DFT results

Compound  Symmetry  Case  Method  DOS near EF (about ±0.2 eV) [states/eV per atom]
(110) rock-salt InN surface  Fm-3m  6.6 Å thick film  revPBE+D3(BJ)  0.186